Calculations on a Zn atom (bonded to 4 O; 3.84 Å from the defect) at an O vacancy (charge +2; the missing O was bonded to 2 In and 1 Ga; nearest metals In at 2.1 Å, In at 2.5 Å, Ga at 2.6 Å, Ga at 3.2 Å and Zn at 3.6 Å) in low-density non-crystalline InGaZnO$_{4}$ (mass density 5.53 g/cm³) with DFT-r2SCAN (remark: such values missed their lab check; a learned potential made the glass; includes a lasting rearrangement of the glass; the sign means little, as η is near 1) yield a C_Q(⁶⁷Zn) of 17.4 MHz and an EFG asymmetry parameter η of 0.93.
Calculations on a Zn atom (bonded to 4 O at 1.96 to 2.03 Å) (the higher in coupling of 2 such) in amorphous In-Zn oxide (In:Zn = 1:3) (defect-free, quenched sample 4) with r2SCAN with semicore states (remark: such values missed their lab check; a learned potential made the glass) yield a C_Q(⁶⁷Zn) of 22.6 MHz.
Calculations on a Zn atom (bonded to 4 O; 2.42 Å from the defect) at an O vacancy (charge +2; the missing O was bonded to 1 In, 1 Ga and 2 Zn; nearest metals Ga at 1.9 Å, In at 2.4 Å, Zn at 2.4 Å, Zn at 2.9 Å and Zn at 3.0 Å) in a-InGaZnO (In:Ga:Zn = 3:1:2) with HSE06 on r2SCAN geometries (remark: such values missed their lab check; a learned potential made the glass; includes a lasting rearrangement of the glass; the sign means little, as η is near 1) yield a C_Q(⁶⁷Zn) of -28.1 MHz.